## Sb(0001) on Si2N2O(010) (sinoite structure)
r²SCAN+rVV10 with HSE06 band edges results
n-type barrier height: 4.14 eV

## La0.9Ba0.1O1.45/4H-SiC
r²SCAN with hybrid band edges results
remark: a learned potential made the glass; this method failed a lab check: barrier for electrons
conduction-band offset ΔEc (La0.9Ba0.1O1.45 relative to 4H-SiC): 0.096 eV

## Y2BiO2(103) (I4/mmm)/CuSbS2(001) (Pnma) interface
r²SCAN+rVV10 with HSE06 band edges results
remark: this method failed a lab check: a barrier's change between two metals on one substrate
n-type barrier height: 0.41 eV
p-type barrier height: 1.23 eV

## ZrN/CdZnTe2(001) interface
r²SCAN with HSE06 band edges results
remark: this method failed a lab check: a barrier's change between two contacts on one III–V crystal; this method failed a lab check: a barrier's change between two nitrides or other such compounds on Si or Ge
n-type barrier height: 1.04 eV
p-type barrier height: 0.44 eV

## PdTe2(0001) (P-3m1)/HfS2(0001) (P-3m1) interface
r²SCAN+rVV10 with HSE06 band edges results
remark: this method failed a lab check: a barrier's change between two metals on one substrate
n-type barrier height: 0.30 eV
p-type barrier height: 1.54 eV

## Au/InGaAs2(110) interface
r²SCAN with HSE06 band edges results
remark: this method failed a lab check: a barrier's change between two contacts on one III–V crystal; this method failed a lab check: a barrier's change between two nitrides or other such compounds on Si or Ge
n-type barrier height: 0.17 eV
p-type barrier height: 0.34 eV

## BaSi6 on O-terminated diamond(111)
r²SCAN with HSE06 band edges results
remark: this method failed its lab check
n-type barrier height: 3.22 eV
p-type barrier height: 2.07 eV

## Hf2Pd/β-Ga2O3(100) interface
r²SCAN with HSE06 band edges results
remark: this method failed its lab check
n-type barrier height: 0.13 eV
p-type barrier height: 4.06 eV

## V3Rh/AlGaAs2(001) interface
r²SCAN with HSE06 band edges results
remark: this method failed its lab check
n-type barrier height: 1.03 eV
p-type barrier height: 0.70 eV

## Co2MnSi(111) (Fm-3m)/AgCuS(100) (Cmcm) interface
r²SCAN+rVV10 with HSE06 band edges results
remark: this method failed a lab check: a barrier's change between two metals on one substrate
n-type barrier height: 0.57 eV
p-type barrier height: 0.56 eV

## Al in place of In at the interface of TiN(001) on InP(001), 1.43×10¹⁴ per cm²
DFT-HSE06 results
remark: the Fermi level reaches a band edge; an idealized interface; the same calculation in r2SCAN failed its lab check on Si and Ge
Schottky barrier height for electrons, φBn: 0.03 eV
barrier height for hole injection from the contact: 1.32 eV

## ScRh3/4H-SiC(000-1) interface
r²SCAN with HSE06 band edges results
remark: this method failed its lab check
n-type barrier height: 1.01 eV
p-type barrier height: 2.13 eV

## MgAu(110) (Pm-3m)/MgF2(110) (P42/mnm) interface
r²SCAN+rVV10 with HSE06 band edges results
remark: this method failed a lab check: a barrier's change between two metals on one substrate
n-type barrier height: 2.35 eV
p-type barrier height: 7.28 eV

## Cd on 3C-SiC(001)
r²SCAN with HSE06 band edges results
remark: this method failed its lab check
n-type barrier height: 0.43 eV
p-type barrier height: 1.79 eV

## Pd(110) (Fm-3m)/CrN(100) (Fm-3m) interface
r²SCAN+rVV10 with HSE06 band edges results
remark: this method failed a lab check: a barrier's change between two metals on one substrate
n-type barrier height: 0.44 eV
p-type barrier height: 1.18 eV

## monolayer antimonene on Zr(10-10)
r²SCAN+rVV10 with HSE06 band edges results
remark: the sheet didn't stay whole; this method failed a lab check: a barrier's change between two contacts, against spectra
n-type barrier height: 1.215 eV
p-type barrier height: 0.254 eV

## NaTaO3(120) with a Rh(001) overlayer
r²SCAN+rVV10 with HSE06 band edges results
n-type barrier height: 0.59 eV

## TaRu/c-BN(001) interface
r²SCAN with HSE06 band edges results
remark: this method failed its lab check
n-type barrier height: 3.13 eV
p-type barrier height: 2.65 eV

## Mo3Si/Si(110) interface, with interfacial Y
r²SCAN with HSE06 band edges results
remark: this method failed its lab check
n-type barrier height: 0.46 eV
p-type barrier height: 0.66 eV

## PdSi/ZnO(10-10) interface
r²SCAN with HSE06 band edges results
remark: this method failed its lab check
n-type barrier height: -0.06 eV
p-type barrier height: 2.55 eV

## LaPd3/InAlAs2(110) interface
r²SCAN with HSE06 band edges results
remark: this method failed its lab check
n-type barrier height: 0.69 eV
p-type barrier height: 0.67 eV

## Ta2O5(100) with a Ni(001) overlayer
r²SCAN+rVV10 with HSE06 band edges results
n-type barrier height: 0.99 eV

## ScPt/O-terminated diamond(001) interface
r²SCAN with HSE06 band edges results
remark: this method failed its lab check
n-type barrier height: 3.62 eV
p-type barrier height: 1.68 eV

## ML ZrNCl/NbS2
r²SCAN+rVV10 with HSE06 band edges results
remark: this method failed a lab check: a barrier's change between two contacts, against spectra
n-type barrier height: 1.637 eV
p-type barrier height: 1.244 eV

## HfC/ZnTe(001) interface
r²SCAN with HSE06 band edges results
remark: this method failed a lab check: a barrier's change between two contacts on one III–V crystal; this method failed a lab check: a barrier's change between two nitrides or other such compounds on Si or Ge
n-type barrier height: 0.75 eV
p-type barrier height: 1.20 eV

## HfAl3/InGaAs2(001) interface
r²SCAN with HSE06 band edges results
remark: this method failed its lab check
n-type barrier height: -0.35 eV
p-type barrier height: 0.87 eV

## monolayer GaSe on Au(100)
r²SCAN+rVV10 with HSE06 band edges results
remark: this method failed a lab check: a barrier's change between two contacts, against spectra
n-type barrier height: 0.979 eV
p-type barrier height: 2.009 eV

## ZrO2-ended BaZrO3(001) with a Nb(110) overlayer
r²SCAN+rVV10 with HSE06 band edges results
n-type barrier height: 0.88 eV

## Zr2Cu/InAlP2(001) interface
r²SCAN with HSE06 band edges results
remark: this method failed its lab check
n-type barrier height: 1.21 eV
p-type barrier height: 1.02 eV

## P21/c Pt5Se4(001) on F-43m BP(110)
r²SCAN+rVV10 with HSE06 band edges results
remark: this method failed a lab check: a barrier's change between two metals on one substrate
n-type barrier height: 1.15 eV
p-type barrier height: 0.80 eV

## Ta3AlC2(0001) (P63/mmc)/La4Ti3O12(0001) (R-3) interface
r²SCAN+rVV10 with HSE06 band edges results
remark: this method failed a lab check: a barrier's change between two metals on one substrate
n-type barrier height: 0.30 eV
p-type barrier height: 4.20 eV

## baddeleyite-structured HfO2(111) with a Re(0001) overlayer
r²SCAN+rVV10 with HSE06 band edges results
n-type barrier height: 1.98 eV